First-principles data

Formula & Space group & Method & ΔEf [eV per atom] \\
\hline
La2YAs3 & P-3m1, #164 & r2SCAN+rVV10 & -1.82 \\
Pd6AuIn & P-6m2, #187 & r2SCAN meta-GGA & -0.27 \\
Hf2TiN2 & Pnma, #62 & r2SCAN meta-GGA & -1.61 \\
Mg2PdBi2 & Ibam & r2SCAN meta-GGA & -0.34 \\
W3MoB4 & Imm2 & r2SCAN meta-GGA & -0.42 \\
BaSrPd & F-43m & r2SCAN meta-GGA & -0.40 \\
Pd6InAs & P4/mmm, #123 & r2SCAN meta-GGA & -0.35 \\
Cs3Cu2NpBr9 & P-3m1, #164 & r2SCAN+U+rVV10 & -1.54 \\
C15H12BrNO & P21, #4 & r2SCAN+rVV10 & -0.06 \\
C2H12O4S & P21/c, #14 & r2SCAN+rVV10 & -0.66 \\
ScPd6Zn3 & P21/m & r2SCAN meta-GGA & -0.66 \\
La2AuIn & P4/mmm, #123 & r2SCAN meta-GGA & -0.73 \\
YMoB4 & Pbam, #55 & r2SCAN meta-GGA & -0.67 \\
ordered ZrPdCuIn0.5Al0.5 & P-4m2, #115 & r2SCAN meta-GGA & -0.58 \\
Zr10CrSb4As & I422, #97 & r2SCAN meta-GGA & -0.73 \\
ordered LiIn0.5Al0.5F3 & Imm2, #44 & r2SCAN meta-GGA & -3.15 \\